According to r2SCAN meta-GGA, the (0001) surface of Cu2Al (#178) (slab: large) has an adsorption energy of Cl by r2SCAN of -1.01 eV.
According to r2SCAN meta-GGA, the (132) surface of Mg4MnTaN6 (#12) has an adsorption energy of Cl by r2SCAN of -1.52 eV.
According to r2SCAN meta-GGA, the (001) surface of Hf16Ag8SiTe7 (P4mm) (slab: large) has an adsorption energy of Cl by r2SCAN of -0.73 eV.
At the r2SCAN meta-GGA level, the (123) surface of Fe5Al6 (#71) shows an adsorption energy of Cl by r2SCAN of -1.58 eV.
At the r2SCAN meta-GGA level, the (102) surface of CuAl3 (P4/mmm) (slab: large) shows an adsorption energy of Cl by r2SCAN of -1.26 eV.
At the r2SCAN meta-GGA level, the (001) surface of Ti5S8 (#12) (slab: large) shows an adsorption energy of Cl by r2SCAN of -2.33 eV, an adsorption energy of OH by r2SCAN of -1.96 eV and an adsorption energy of Cl less that of OH by r2SCAN of -0.37 eV.
At the r2SCAN meta-GGA level, the (0001) surface of Ni3Pt5 (P-3m1) (slab: large) shows an adsorption energy of Cl by r2SCAN of -0.21 eV.
According to r2SCAN meta-GGA, the (0001) surface of Ni12Cu2Al13Ge2 (#164) (slab: large) has an adsorption energy of Cl by r2SCAN of -0.06 eV.